First-principles data

r2SCAN+rVV10 run on iPrOH adsorbed on bare RuO2(110), molecularly adsorbed at 0.85 per nm² (remark: this method missed its lab check; the slab's magnetism is unchecked; the slab's magnetism is probably much exaggerated) finished: adsorption energy (negative if bound) = -1.90 eV
LAK ΔSCF on r2SCAN geometries run on amorphous In-Zn oxide (In:Zn = 5:1), Zn atom (neighbours O at 1.93, 1.95 and 1.95 Å; H at 1.71 Å; nearest metal In at 2.92 Å; 1.71 Å from the defect) at an O vacancy holding one H (charge +1; as H on metal; the missing O was bonded to 1 In and 2 Zn; nearest metals In at 1.8 Å, Zn at 2.1 Å, Zn at 2.7 Å, In at 3.6 Å and In at 3.6 Å) (remark: not checked against measurements; a learned potential made the glass; without the cell's charged background, about 0.2 eV higher per unit of positive charge) finished: core-level Zn 2p binding-energy shift (relative to its element's mean in the defect-free film) = 0.45 eV
harmonic transition-state theory on r2SCAN+rVV10//rev-vdW-DF2 run on iodine transfer from adsorbed SiI₃N(C(CH₃)(NCH₃))(CH₃) to the Si-terminated (011) face of IrSi (axis order b < a < c) to form SiI₂N(C(CH₃)(NCH₃))(CH₃)* + I* (remark: the same calculation in rev-vdW-DF2 missed its lab check on barriers; a lower, chelated state may have been missed) finished: log10 of the forward rate constant in s⁻¹ (200 °C) = 11.8, log10 of the forward rate constant in s⁻¹ (300 °C) = 11.9, log10 of the forward rate constant in s⁻¹ (400 °C) = 12.0
optB88-vdW//rev-vdW-DF2 run on loss of one H atom from adsorbed C₂H₄ to the Ir(211) surface, leaving CH₂CH* and H* (remark: not checked against measurements) finished: reaction energy (each species adsorbed separately) = -0.31 eV